[r2SCAN] YRh2B2C (I4/mmm, no. 139), P = 10 GPa: ΔV/V = -4.181 %
[PBEsol] Ta7W (Cmmm, no. 65): electronic DOS in a window of about ±0.2 eV centered on the Fermi energy = 1.159 states/eV per atom
[PET-OMat-S (machine-learned potential)] Fe5CoPd6 (Immm, no. 71) (remark: without LO-TO splitting): maximum zone-center phonon frequency (no LO-TO splitting) = 231 1/cm
[r2SCAN] CrFe2Ru (P4mm, no. 99) (remark: not the ground state): electronic DOS in a window of about ±0.2 eV centered on the Fermi energy = 0.773 states/eV per atom, Fermi velocity averaged over the Fermi surface = 2.479 10⁵ m/s, DOS spin polarization near EF = 26.95 %, largest atomic spin magnetic moment = 2.925 μ_B
[PET-OMAD-S (machine-learned potential)] AgAl3 (Pmmn, no. 59): E_f = -0.04 eV atom⁻¹
[r2SCAN] NaBCl4 (Cmcm, no. 63): calculated density = 2.051 g cm⁻³, average nearest-neighbor distance ⟨dNN⟩ = 2.032 angstrom, cell parameter a = 8.751 angstrom, lattice constant b = 7.278 angstrom, cell length c = 8.931 angstrom, mean first-shell distance at the Cl site = 1.857 angstrom
[r2SCAN] La2Rh4GaAl3 (P-4m2, no. 115) (remark: without LO-TO splitting): maximum zone-center phonon frequency (no LO-TO splitting) = 339 1/cm
[PBEsol+SOC] Fe6GaGe2 (P-62m, no. 189): net magnetic moment μ = 1.35 μ_B/atom
[r2SCAN+SOC] Au5Ag4Bi (P3m1, no. 156) (remark: doubtful: it includes the strain energy of another functional's geometry): E_f = 0.14 eV atom⁻¹
[MACE-MPA-0 (machine-learned potential)] YSc4N5 (R-3m, no. 166): C44 = 147.3 GPa, ν_VRH = 0.175, polycrystalline longitudinal elastic wave velocity vl = 9.091 km/s, isotropic aggregate VS = 5.703 km/s, Debye temperature ΘD from the average sound velocity = 812.4 K
[PBEsol] Sc3SbIn2F14 (Imm2, no. 44) (remark: doubtful): electron effective mass = 3.88 m₀
[r2SCAN] Mg2ZnCoF8 (P-1): calculated electronic band gap = 1.95 eV